Computed values

With PBEsol on HSE06 geometries, we obtain for the (P_{C}–P_{Si}) defect complex in 4H-SiC (P6₃mc, no. 186) (4H polytype, charge +1, spin 1/2, on the hexagonal site of C and the quasi-cubic site of Si, about Cs symmetry, nucleus: Si with 4 C at 1.87 to 1.91 Å, 3.11 Å from the atom with the most spin, mean of 2 alike) (remark: this charge is never the stable one; rough, as it's sensitive to the k-mesh; the isotropic part lacks core polarization) a ²⁹Si a_iso of -19.5 MHz and an anisotropic part b of the silicon-29 hyperfine interaction (where A∥ = a + 2b) of -1.16 MHz.
Calculations on the (Sb_{Si}–Te_{Si}) defect complex in Si (charge 0, spin 1/2, about C3v symmetry, nucleus: Si with 4 Si at 2.35 to 2.36 Å, 3.87 Å from the atom with the most spin, mean of 3 alike) with r²SCAN on HSE06 geometries (remark: the cell is far too small for this state; the isotropic part lacks core polarization) yield a ²⁹Si a_iso of -8.27 MHz and an anisotropic part b of the silicon-29 hyperfine interaction (where A∥ = a + 2b) of -0.94 MHz.
With DD-PBE0 on HSE06 geometries, we obtain for Hf on Si's site next to Si on N's site in beta-Si3N4 (P63/m) (charge -2, spin 1/2, on the N site with 3 Si at a mean 1.74 Å, about C1 symmetry, nucleus: Si with 4 N at 1.70 to 1.75 Å, 5.11 Å from the atom with the most spin) (remark: the isotropic part lacks core polarization) a ²⁹Si a_iso of -6.10 MHz and an anisotropic part b of the silicon-29 hyperfine interaction (where A∥ = a + 2b) of -1.02 MHz.
Calculations on the (Zr_{Si}–Zr_{Si}) defect complex in alpha-quartz SiO₂ (charge +1, spin 1/2, about C1 symmetry, nucleus: Si with 4 O at 1.60 to 1.62 Å, 3.26 Å from the atom with the most spin) with PBEsol on HSE06 geometries (remark: the isotropic part lacks core polarization) yield a ²⁹Si a_iso of 1.87 MHz and an anisotropic part b of the silicon-29 hyperfine interaction (where A∥ = a + 2b) of -0.39 MHz.